Computed values

Calculations on LiCdSb in No. 62 with r2SCAN+rVV10 yield a volumetric mass density of 5.57 g/cm³, an energy relative to competing phases of 78 meV atom⁻¹ and a cohesive energy per atom of 2.29 eV per atom. With r2SCAN+rVV10, we obtain for Ag3AuI4 in No. 221 a net magnetization of 0.00 Bohr magnetons per atom. Calculations on RbSn(CO3)F in P3m1 (wavelength: 1064) with at 1064 nm, PBE carried to HSE06's gap by Miller's rule yield a max. d_eff (phase-matched, λ = 1064 nm) of 5.78 pm/V, a nonlinear optical figure of merit d²/n³ for phase matching at 1064 nm of 5.747 pm²/V², a d_powder(1064 nm) of 4.60 pm/V and a maximum SHG coefficient d for parallel pump and harmonic polarizations at 1064 nm of 6.44 pm/V. Calculations on CaNiBeN in No. 129 with DFT-PBE yield a ΔE_f of -0.54 eV per atom. Calculations on CsCd5Tl4 in P6mm with DFT (LDA) yield an atomic volume of 28.6 A^3/atom. With r2SCANh, we obtain for SnGeP4 in No. 62 a theoretical energy band gap of 1.67 eV. Calculations on CdGe(PO4)2 in No. 12 with Boltzmann equation in r2SCAN yield a Wigner coherence term as a fraction of the total lattice thermal conductivity at 300 K (r2SCAN, Boltzmann transport) of 9 %, an average κ_L (r2SCAN, 300 K) of 4.01 W m⁻¹ K⁻¹, a max-to-min anisotropy ratio of the phonon thermal conductivity at 300 K from r²SCAN BTE calculations of 2.98, a minimum over directions of the lattice thermal conductivity κ_l at 300 K from r2SCAN Boltzmann transport of 2.02 W m⁻¹ K⁻¹ and an average relative linewidth ⟨Γ/ω⟩ at 300 K from the r2SCAN phonon Boltzmann equation of 2.3 %. With a constant relaxation time in r2SCAN with spin-orbit coupling, we obtain for PtUO4 in No. 12 (temperature: 600) a thermopower of the undoped material at 600 K of 497 μV K⁻¹. With r2SCAN, of the electrons alone, at long wavelengths, we obtain for LaLuW2N6 in Pc a double refraction of 0.435 and a refractive index n of 3.419. Calculations on BaCuSi in No. 198 with DFT-r2SCAN yield an optical transmission window width above the lowest-energy plasmon of 0.00 eV, a spectral width of the hyperbolic region of 0.00 eV, a chroma in the L*a*b* color space of 4, a L* value of 76, an a* value of -3 and a b* of -2. Calculations on α-Al2O3 in No. 167 with DD-r2SCANH yield a theoretical energy band gap of 10.23 eV. In experiments on it, the band gap is 8.8 eV (α, 300 K). With PBEsol, harmonic, we obtain for KNd2CuS4 in No. 63 a copper mean force constant ⟨F⟩ calculated with PBEsol of 62 N/m. With r2SCAN+rVV10, we obtain for CsAuH2 in No. 140 a theoretical smallest direct band-gap energy E_g,dir of 2.98 eV. Calculations on Th3CdN in No. 221 with DFT-PBEsol yield a resistivity ρ at 300 K of 17.3 μΩ cm. Calculations on TlSb(BO3)2 in No. 148 (window: 120 500) with DFT-PBEsol yield a wavenumber of the most intense Raman band in the 120–500 cm⁻¹ region of 398 1/cm, a Raman efficiency of the most intense line between 120 and 500 cm⁻¹ of 599.2 10⁻⁹ per cm and steradian, a differential Raman cross-section per unit volume summed over all non-LO lines between 120 and 500 cm⁻¹ of 764.1 10⁻⁹ per cm and steradian, an area of the most intense Raman band in the 120–500 cm⁻¹ range as a percentage of the full-spectrum area of 62 % and a maximum phonon frequency ω_max at the Gamma point (no NAC) of 1219 1/cm. With anisotropic Eliashberg theory in PBEsol, we obtain for φ-AgIn2 an anisotropic Eliashberg T_c of 1.5 K. When it is measured, the superconducting temperature is 2.4 K. With r2SCAN+rVV10, we obtain for SbTeBr in No. 62 a static relative permittivity of 47.8. Calculations on CsLu(CO3)2 in No. 166 with DFT-HSE06 yield a net magnetization of 0.00 Bohr magnetons per atom. Calculations on Mg2PdGa in No. 225 with DFT-PBEsol yield a volumetric mass density of 5.59 g/cm³ and a N(E_F) of 0.32 per eV per atom. Calculations on LuZrTcZn in No. 99 with DFT-PBEsol yield a logarithmic average phonon frequency ω_log of 13.8 meV, a London magnetic penetration depth of the defect-free crystal of 50 nm, a superconducting coherence length in the clean limit of 950 nm and a product λ⟨ω²⟩ of EPC constant and mean square phonon frequency of 114 meV². Calculations on Re2BeAlSi2 in No. 99 with DFT-r2SCAN yield a maximum atomic magnetic moment μ_max of 0.23 μ_B, a saturation magnetic polarisation J_s of 0.12 T, an absolute DOS spin polarization at E_F of 75 % and an energy of the lowest non-ferromagnetic order relative to the ferromagnetic state of 10.5 meV per magnetic atom. Calculations on LiNb2N3 in No. 71 with DFT-r2SCAN yield a volumetric mass density of 6.47 g/cm³, an energy relative to competing phases of 26 meV atom⁻¹, a cohesive energy per atom of 6.05 eV per atom and a N(E_F) of 0.27 per eV per atom. Calculations on CeCl2F6 in No. 12 with r2SCAN+rVV10 yield a ΔE_f of -2.35 eV per atom. Calculations on VO2(ClO2) in No. 4 with r2SCAN+rVV10 yield a ΔE_f of -1.34 eV per atom.